DFT results

K2Zn3O4 in C2/c was studied in DFT-r2SCAN, where its ΔHf equals -1.59 eV atom⁻¹. NiZr2Te4 in Pm was studied in DFT-r2SCAN, where its ΔHf equals -0.94 eV atom⁻¹. Cs3Al2SbTe3 in C2 was studied in HSE06+D3, where its ΔHf equals -0.83 eV atom⁻¹. Within r2SCAN+U, LiLa2FeO6 in R-3 is found to have a ΔHf of -2.76 eV atom⁻¹.